Calculated properties

Na2Pb3ThSe6 (C2/m) by r2SCAN+rVV10 → n-type DOS effective mass 0.34 mₑ, effective density of states in the conduction band at room temperature 5e+18 per cm³, energy offset of the second conduction band from the first 0.42 eV, mh 0.50 mₑ, mdh* 0.48 mₑ, valence-band effective DOS at room temperature 8.4e+18 per cm³
Mg30MnCrO32 (P4/mmm) by r2SCAN+U → n-type DOS effective mass 9.8 mₑ, effective density of states in the conduction band at room temperature 7.7e+20 per cm³, splitting between the lowest CB and the next like-spin CB 0.01 eV, energy offset to the CBM of the other spin channel 0.16 eV, mh 35 mₑ, mdh* 7.8 mₑ
C8H11N7O5 (P-1) by r2SCAN+rVV10 → n-type DOS effective mass 12 mₑ, effective density of states in the conduction band at room temperature 1.1e+21 per cm³, energy offset of the second conduction band from the first 0.02 eV, mh 38 mₑ, mdh* 15 mₑ, valence-band effective DOS at room temperature 1.5e+21 per cm³
Li6CoO4 (P42/nmc) by r2SCAN+U → n-type DOS effective mass 5.4 mₑ, effective density of states in the conduction band at room temperature 3.2e+20 per cm³, splitting between the lowest CB and the next like-spin CB 0.00 eV, mh 5.8 mₑ, mdh* 4.7 mₑ, valence-band effective DOS at room temperature 2.6e+20 per cm³
tetragonal K2TaVO6 (P4mm, no. 99) by r2SCAN meta-GGA → n-type DOS effective mass 1.4 mₑ, effective density of states in the conduction band at room temperature 4.2e+19 per cm³, energy offset of the second conduction band from the first 1.23 eV, mh 1.6 mₑ, mdh* 3.8 mₑ, valence-band effective DOS at room temperature 1.9e+20 per cm³
monoclinic Li4PbCoO6 (C2, no. 5) by r2SCAN+U → n-type DOS effective mass 5.1 mₑ, effective density of states in the conduction band at room temperature 2.9e+20 per cm³, splitting between the lowest CB and the next like-spin CB 0.22 eV, mh 2.8 mₑ, mdh* 3.7 mₑ, valence-band effective DOS at room temperature 1.8e+20 per cm³
monoclinic SrMg3GeN4 (Cm, no. 8) by r2SCAN meta-GGA → n-type DOS effective mass 0.28 mₑ, effective density of states in the conduction band at room temperature 3.8e+18 per cm³, energy offset of the second conduction band from the first 2.08 eV, mh 1.4 mₑ, mdh* 3.6 mₑ, valence-band effective DOS at room temperature 1.7e+20 per cm³
triclinic C13H10BrN3O (P-1, no. 2) by r2SCAN+rVV10 → n-type DOS effective mass 9.0 mₑ, effective density of states in the conduction band at room temperature 6.8e+20 per cm³, energy offset of the second conduction band from the first 0.12 eV, mh 8.3 mₑ, mdh* 8.7 mₑ, valence-band effective DOS at room temperature 6.5e+20 per cm³